DFT results

Task: estimate the transition-state theory on rev-vdW-DF2//r²SCAN+rVV10 (no better than guessing on published processes) result for the initial uptake of MoOCl4 after the inhibitor aniline (100 Pa; a layer with a one-molecule gap in each cell wherever it stays) on pair of bare W(110) and, as its reference, amorphous SiO2 with 4.1 OH/nm² (precursor at 10 Pa) (remark: this method missed its lab check on sticking probabilities; first steps on ideal surfaces, not a film's selectivity; one patch of a glass that a learned potential made; the slab has a lower form; this approach missed its lab check on selectivity; uptake on W(110) may be too high).
Answer: log10 of the ratio of the uptake rate on W(110) to that on SiO2 at 250 °C 2.3, log10 of the ratio of the uptake rate on W(110) to that on SiO2 at 400 °C 2.9 and log10 of the ratio of the uptake rate on W(110) to that on SiO2 at 550 °C 3.2